DFT-HSE06 gives LiNbO3-type ZnSnO3 (R3c) a calculated least direct gap of 3.20 eV, a density of 6.87 g/cm³ and an energy above competing phases of 42 meV/atom. Measurements on it find a band gap of 3.4 eV.

DFT-HSE06 gives Ag2HgGeTe2S2 (C2) a calculated least direct gap of 0.75 eV and a calculated band gap with spin-orbit coupling of 0.63 eV.

DFT-HSE06 gives Lu₈PdGe₃O₂₀ (#1) a calculated least direct gap of 2.26 eV.

DFT-HSE06 gives ordered Mg₀.₈Zn₀.₂O (#166) a calculated least direct gap of 5.32 eV, a density of 4.30 g/cm³ and an energy above competing phases of 26 meV/atom.

r2SCAN+rVV10 gives Bi₄InSe₇ (#156) a calculated least direct gap of 0.50 eV.

DFT-HSE06 gives B₂C₁₈O₄F₁₂ (#14) a calculated least direct gap of 1.94 eV.

DFT-r2SCAN predicts that CuInW₂O₈ (#15) has a calculated least direct gap of 0.86 eV.

DFT-HSE06 predicts that Ba(NO₃)Cl (#62) has a calculated least direct gap of 4.82 eV.